Calculated properties

a-InGaZnO4 (low density, 5.53 g/cc), In atom (bonded to 5 O; 3.73 Å from the defect) at interstitial H (charge -1; as H on metal; nearest metals Zn at 1.7 Å, Zn at 1.7 Å, Ga at 3.3 Å, Zn at 3.5 Å and In at 3.7 Å)
functional: HSE06 on r2SCAN geometries
remark: such values missed their lab check, which had only other elements; a learned potential made the glass; usually not the lowest form at this charge; the sign means little, as η is near 1
¹¹⁵In quadrupolar coupling constant C_Q: -167 MHz

a-In-Zn-O (cation ratio In:Zn = 1:3), In atom (bonded to 4 O; to 5 O without the defect; 2.65 Å from the defect) at an O vacancy holding one H (charge +1; as H on metal; the missing O was bonded to 1 In and 3 Zn; nearest metals Zn at 1.9 Å, Zn at 1.9 Å, Zn at 2.5 Å, In at 2.7 Å and In at 3.3 Å)
functional: LAK on r2SCAN geometries
remark: such values missed their lab check, which had only other elements; a learned potential made the glass; the structure isn't a minimum in HSE06
¹¹⁵In quadrupolar coupling constant C_Q: -239 MHz

amorphous In-Ga-Zn-O (In:Ga:Zn = 1:1:2), In atom (bonded to 6 O at 2.13 to 2.28 Å), no defects, quench #6
functional: r2SCAN with semicore states
remark: such values missed their lab check, which had only other elements; a learned potential made the glass
¹¹⁵In quadrupolar coupling constant C_Q: -232 MHz

amorphous In-Ga-Zn-O (In:Ga:Zn = 10:1:1), In atom (bonded to 6 O at 2.18 to 2.30 Å), no defects, quench #4
functional: r²SCAN
remark: such values missed their lab check, which had only other elements; a learned potential made the glass
¹¹⁵In quadrupolar coupling constant C_Q: 190 MHz
quadrupolar asymmetry parameter η_Q: 0.25

amorphous In-Ga-Zn-O (In:Ga:Zn = 5:1:6), In atom (bonded to 7 O at 2.13 to 2.56 Å), no defects, quench #1
functional: HSE06 on r2SCAN geometries
remark: such values missed their lab check, which had only other elements; a learned potential made the glass
¹¹⁵In quadrupolar coupling constant C_Q: 254 MHz

amorphous In-Ga-Zn oxide (In:Ga:Zn = 3:1:1), In atom (bonded to 5 O; to 6 O without the defect; 3.81 Å from the defect) at an O vacancy (charge +2; the missing O was bonded to 3 In and 1 Ga; nearest metals Ga at 2.1 Å, In at 2.5 Å, In at 2.5 Å, In at 2.7 Å and In at 3.3 Å)
functional: r²SCAN
remark: such values missed their lab check, which had only other elements; a learned potential made the glass
¹¹⁵In quadrupolar coupling constant C_Q: 235 MHz
quadrupolar asymmetry parameter η_Q: 0.73

In2O3 with an amorphous structure, In atom (bonded to 6 O at 2.09 to 2.29 Å), no defects, quench #3
functional: r²SCAN
remark: such values missed their lab check, which had only other elements; a learned potential made the glass
¹¹⁵In quadrupolar coupling constant C_Q: -268 MHz
quadrupolar asymmetry parameter η_Q: 0.50

amorphous In-Ga-Zn-O (In:Ga:Zn = 2:1:1), In atom (bonded to 4 O at 2.05 to 2.12 Å), no defects, quench #5
functional: LAK on r2SCAN geometries
remark: such values missed their lab check, which had only other elements; a learned potential made the glass
¹¹⁵In quadrupolar coupling constant C_Q: -312 MHz

amorphous In-Ga oxide (In:Ga = 3:1), In atom (bonded to 5 O; 2.29 Å from the defect) at an O vacancy (charge +2; the missing O was bonded to 1 In and 2 Ga; nearest metals Ga at 2.1 Å, In at 2.3 Å, Ga at 2.8 Å, In at 3.4 Å and Ga at 3.4 Å)
functional: HSE06 on r2SCAN geometries
remark: such values missed their lab check, which had only other elements; a learned potential made the glass; includes a lasting rearrangement of the glass
¹¹⁵In quadrupolar coupling constant C_Q: 195 MHz

amorphous In-Ga-Zn oxide (In:Ga:Zn = 2:2:1), In atom (bonded to 6 O at 2.10 to 2.55 Å), defect-free, quenched sample 7
functional: HSE06 on r2SCAN geometries
remark: such values missed their lab check, which had only other elements; a learned potential made the glass; the sign means little, as η is near 1
¹¹⁵In quadrupolar coupling constant C_Q: -157 MHz

amorphous In-Ga-Zn-O (In:Ga:Zn = 4:2:3), In atom (bonded to 5 O; to 6 O without the defect; 2.55 Å from the defect) at an O vacancy holding one H (charge +1; as H on metal; the missing O was bonded to 1 In, 1 Ga and 1 Zn; nearest metals Ga at 1.9 Å, Zn at 2.3 Å, In at 2.6 Å, Zn at 3.0 Å and In at 3.5 Å)
functional: LAK on r2SCAN geometries
remark: such values missed their lab check, which had only other elements; a learned potential made the glass; the sign means little, as η is near 1
¹¹⁵In quadrupolar coupling constant C_Q: -170 MHz

amorphous In-Ga-Zn oxide (In:Ga:Zn = 2:1:2), In atom (bonded to 6 O; 3.27 Å from the defect) at interstitial H (charge -1; as H on metal; nearest metals In at 1.8 Å, In at 2.0 Å, In at 3.0 Å, Ga at 3.0 Å and Zn at 3.2 Å)
functional: HSE06 on r2SCAN geometries
remark: such values missed their lab check, which had only other elements; a learned potential made the glass; usually not the lowest form at this charge
¹¹⁵In quadrupolar coupling constant C_Q: -162 MHz

amorphous In-Zn oxide (In:Zn = 1:1), In atom (bonded to 4 O and 1 H; to 5 O without the defect; 1.90 Å from the defect) at interstitial H (charge -1; as H on metal; nearest metals In at 1.7 Å, In at 1.9 Å, In at 2.7 Å, In at 2.8 Å and In at 3.4 Å)
functional: r²SCAN
remark: such values missed their lab check, which had only other elements; a learned potential made the glass; usually not the lowest form at this charge
¹¹⁵In quadrupolar coupling constant C_Q: 258 MHz
quadrupolar asymmetry parameter η_Q: 0.52

a-In-Zn-O (cation ratio In:Zn = 5:1), In atom (bonded to 5 O and 1 H; to 6 O without the defect; 2.28 Å from the defect) at an O vacancy holding two H (charge +2; as one H on metal and a hydroxyl; the missing O was bonded to 3 In; nearest metals In at 2.1 Å, In at 2.1 Å, In at 2.3 Å, In at 3.4 Å and In at 3.6 Å)
functional: r²SCAN
remark: such values missed their lab check, which had only other elements; a learned potential made the glass; includes a lasting rearrangement of the glass; the sign means little, as η is near 1
¹¹⁵In quadrupolar coupling constant C_Q: 156 MHz
quadrupolar asymmetry parameter η_Q: 0.94

a-In-Zn-O (cation ratio In:Zn = 2:1), In atom (with a share of the trapped electrons; neighbours O at 2.12, 2.24, 2.31 and 2.32 Å; nearest metal In at 3.04 Å; 1.41 Å from the defect) at an O vacancy (charge 0; the missing O was bonded to 3 In; nearest metals In at 1.4 Å, In at 2.1 Å, In at 2.4 Å, In at 3.3 Å and In at 3.3 Å)
functional: r²SCAN
remark: such values missed their lab check, which had only other elements; a learned potential made the glass
¹¹⁵In quadrupolar coupling constant C_Q: -217 MHz
quadrupolar asymmetry parameter η_Q: 0.49